crystal & system & functional & remark & result \\
\hline
a-In–Ga–Zn–O with cation ratio In:Ga:Zn = 2:1:1 & In atom (bonded to 5 O at 2.06 to 2.25 Å), defect-free, quenched sample 2 & r2SCAN meta-GGA & such values missed their lab check, which had only other elements; a learned potential made the glass; the sign means little, as η is near 1 & ¹¹⁵In NQCC (C_Q) -290 MHz; asymmetry parameter of the nuclear quadrupole interaction 0.94 \\
a-In–Ga–Zn–O with cation ratio In:Ga:Zn = 4:2:3 & In atom (bonded to 4 O; to 5 O without the defect; 3.92 Å from the defect) at an O vacancy (charge +2; the missing O was bonded to 2 In, 1 Ga and 1 Zn; nearest metals Zn at 1.8 Å, Ga at 2.5 Å, In at 2.6 Å, In at 2.7 Å and Zn at 3.5 Å) & HSE06 on r2SCAN geometries & such values missed their lab check, which had only other elements; a learned potential made the glass; the structure isn't a minimum in HSE06 & ¹¹⁵In NQCC (C_Q) -381 MHz \\
a-In–Ga–Zn–O with cation ratio In:Ga:Zn = 4:1:1 & In atom (bonded to 5 O; to 4 O without the defect; 3.97 Å from the defect) at an O vacancy (charge +2; the missing O was bonded to 2 In and 2 Ga; nearest metals Ga at 2.2 Å, In at 2.3 Å, In at 2.5 Å, Ga at 2.8 Å and Zn at 3.3 Å) & LAK on r2SCAN geometries & such values missed their lab check, which had only other elements; a learned potential made the glass; includes a lasting rearrangement of the glass & ¹¹⁵In NQCC (C_Q) -366 MHz \\
a-In–Ga–Zn–O with cation ratio In:Ga:Zn = 3:1:2 & In atom (bonded to 6 O; to 5 O without the defect; 2.59 Å from the defect) at interstitial H (charge -1; as a hydroxyl; nearest metals In at 2.6 Å, In at 2.7 Å, In at 3.0 Å, In at 3.0 Å and In at 3.1 Å) & HSE06 on r2SCAN geometries & such values missed their lab check, which had only other elements; a learned potential made the glass; the structure isn't a minimum in HSE06; it may ionize in a larger cell; metals trap two of the electrons, and in HSE06 such forms are almost never as stable as charge +1; includes a lasting rearrangement of the glass & ¹¹⁵In NQCC (C_Q) 176 MHz \\
amorphous In-Ga oxide (In:Ga = 3:1) & In atom (bonded to 6 O at 2.17 to 2.34 Å), defect-free, quenched sample 2 & HSE06 on r2SCAN geometries & such values missed their lab check, which had only other elements; a learned potential made the glass & ¹¹⁵In NQCC (C_Q) -70 MHz \\
amorphous InGaZnO4 of low density (5.24 g/cm³) & In atom (neighbours O at 2.06, 2.10, 2.18, 2.50 and 2.52 Å; H at 1.79 Å; nearest metal Zn at 3.16 Å; 1.79 Å from the defect) at interstitial H (charge -1; as H on metal; nearest metals In at 1.8 Å, In at 1.9 Å, Zn at 2.6 Å, Ga at 2.8 Å and In at 3.4 Å) & LAK on r2SCAN geometries & such values missed their lab check, which had only other elements; a learned potential made the glass; usually not the lowest form at this charge; includes a lasting rearrangement of the glass & ¹¹⁵In NQCC (C_Q) -270 MHz; asymmetry parameter of the nuclear quadrupole interaction 0.76 \\
amorphous In-Zn oxide (In:Zn = 5:1) & In atom (bonded to 5 O at 2.04 to 2.35 Å), defect-free, quenched sample 2 & r2SCAN meta-GGA & such values missed their lab check, which had only other elements; a learned potential made the glass & ¹¹⁵In NQCC (C_Q) 268 MHz; asymmetry parameter of the nuclear quadrupole interaction 0.26 \\
a-In–Ga–Zn–O with cation ratio In:Ga:Zn = 5:1:6 & In atom (bonded to 5 O; 3.98 Å from the defect) (the lower in coupling of 2 such) at an O vacancy holding two H (charge 0; as two H on metals; the missing O was bonded to 3 In; nearest metals In at 2.0 Å, In at 2.4 Å, In at 2.5 Å, In at 2.6 Å and In at 3.1 Å) & LAK on r2SCAN geometries & such values missed their lab check, which had only other elements; a learned potential made the glass; includes a lasting rearrangement of the glass & ¹¹⁵In NQCC (C_Q) -169 MHz \\
a-In–Ga–Zn–O with cation ratio In:Ga:Zn = 3:1:1 & In atom (bonded to 5 O; 3.47 Å from the defect) at interstitial H (charge -1; as H on metal; nearest metals Zn at 1.7 Å, In at 1.9 Å, Zn at 2.3 Å, In at 2.7 Å and In at 3.3 Å) & LAK on r2SCAN geometries & such values missed their lab check, which had only other elements; a learned potential made the glass; usually not the lowest form at this charge; includes a lasting rearrangement of the glass & ¹¹⁵In NQCC (C_Q) 200 MHz \\
a-In–Ga–Zn–O with cation ratio In:Ga:Zn = 5:1:3 & In atom (bonded to 4 O; to 5 O without the defect; 1.87 Å from the defect) at an O vacancy (charge 0; the missing O was bonded to 4 In; nearest metals In at 1.7 Å, In at 1.9 Å, In at 2.1 Å, In at 2.6 Å and Zn at 3.2 Å) & LAK on r2SCAN geometries & such values missed their lab check, which had only other elements; a learned potential made the glass; it may ionize in a larger cell & ¹¹⁵In NQCC (C_Q) 313 MHz \\
amorphous oxide of In and Ga in the atomic ratio 1:1 & In atom (with a share of the trapped electrons; neighbours O at 2.16, 2.17 and 2.32 Å; nearest metal In at 2.93 Å; 1.85 Å from the defect) at an O vacancy (charge 0; the missing O was bonded to 2 In and 1 Ga; nearest metals In at 1.8 Å, In at 2.3 Å, Ga at 3.0 Å, Ga at 3.1 Å and Ga at 3.3 Å) & HSE06 on r2SCAN geometries & such values missed their lab check, which had only other elements; a learned potential made the glass & ¹¹⁵In NQCC (C_Q) -381 MHz; asymmetry parameter of the nuclear quadrupole interaction 0.79 \\
amorphous oxide of In and Zn in the atomic ratio 2:1 & In atom (bonded to 6 O at 2.12 to 2.39 Å), defect-free, quenched sample 2 & HSE06 on r2SCAN geometries & such values missed their lab check, which had only other elements; a learned potential made the glass & ¹¹⁵In NQCC (C_Q) 232 MHz \\
amorphous oxide of In and Zn in the atomic ratio 1:3 & In atom (bonded to 5 O; 3.77 Å from the defect) at interstitial H (charge -1; as H on metal; nearest metals Zn at 1.6 Å, Zn at 1.7 Å, Zn at 2.6 Å, Zn at 2.6 Å and Zn at 2.8 Å) & HSE06 on r2SCAN geometries & such values missed their lab check, which had only other elements; a learned potential made the glass; usually not the lowest form at this charge; includes a lasting rearrangement of the glass & ¹¹⁵In NQCC (C_Q) -253 MHz \\
In$_2$O$_3$ (amorphous) & In atom (bonded to 4 O; 3.99 Å from the defect) at an O vacancy holding one H (charge +1; as H on metal; the missing O was bonded to 4 In; nearest metals In at 1.9 Å, In at 2.2 Å, In at 2.3 Å, In at 2.5 Å and In at 3.7 Å) & HSE06 on r2SCAN geometries & such values missed their lab check, which had only other elements; a learned potential made the glass & ¹¹⁵In NQCC (C_Q) 108 MHz \\
amorphous In-Zn oxide (In:Zn = 1:1) & In atom (bonded to 6 O; 2.90 Å from the defect) at interstitial H (charge -1; as H on metal; nearest metals In at 1.8 Å, In at 2.0 Å, In at 2.9 Å, In at 2.9 Å and In at 3.0 Å) & r2SCAN meta-GGA & such values missed their lab check, which had only other elements; a learned potential made the glass; usually not the lowest form at this charge & ¹¹⁵In NQCC (C_Q) 116 MHz; asymmetry parameter of the nuclear quadrupole interaction 0.82 \\
amorphous oxide of In and Ga in the atomic ratio 1:2 & In atom (with a share of the trapped electrons; neighbours O at 2.12, 2.15, 2.18 and 2.62 Å; nearest metal In at 2.72 Å; 2.85 Å from the defect) at interstitial H (charge -1; as a hydroxyl; nearest metals Ga at 2.4 Å, In at 2.5 Å, In at 2.8 Å, Ga at 2.9 Å and Ga at 3.0 Å) & HSE06 on r2SCAN geometries & such values missed their lab check, which had only other elements; a learned potential made the glass; it may ionize in a larger cell; metals trap two of the electrons, and in HSE06 such forms are almost never as stable as charge +1 & ¹¹⁵In NQCC (C_Q) -296 MHz; asymmetry parameter of the nuclear quadrupole interaction 0.41 \\
a-In–Ga–Zn–O with cation ratio In:Ga:Zn = 1:1:2 & In atom (bonded to 6 O at 2.13 to 2.37 Å), defect-free, quenched sample 3 & LAK on r2SCAN geometries & such values missed their lab check, which had only other elements; a learned potential made the glass & ¹¹⁵In NQCC (C_Q) -125 MHz \\
a-In–Ga–Zn–O with cation ratio In:Ga:Zn = 10:1:1 & In atom (bonded to 5 O at 2.06 to 2.41 Å), defect-free, quenched sample 2 & HSE06 on r2SCAN geometries & such values missed their lab check, which had only other elements; a learned potential made the glass & ¹¹⁵In NQCC (C_Q) 180 MHz \\
a-In–Ga–Zn–O with cation ratio In:Ga:Zn = 1:3:6 & In atom (bonded to 6 O; 3.80 Å from the defect) at an O vacancy (charge 0; the missing O was bonded to 2 Ga and 1 Zn; nearest metals Ga at 1.3 Å, Ga at 1.3 Å, Zn at 3.0 Å, Zn at 3.0 Å and Zn at 3.5 Å) & HSE06 on r2SCAN geometries & such values missed their lab check, which had only other elements; a learned potential made the glass; includes a lasting rearrangement of the glass & ¹¹⁵In NQCC (C_Q) -245 MHz \\
amorphous In-Zn oxide (In:Zn = 1:2) & In atom (bonded to 5 O; 3.25 Å from the defect) at interstitial H (charge -1; as H on metal; nearest metals Zn at 1.6 Å, In at 2.0 Å, Zn at 2.3 Å, Zn at 2.8 Å and In at 3.3 Å) & HSE06 on r2SCAN geometries & such values missed their lab check, which had only other elements; a learned potential made the glass; usually not the lowest form at this charge & ¹¹⁵In NQCC (C_Q) 182 MHz \\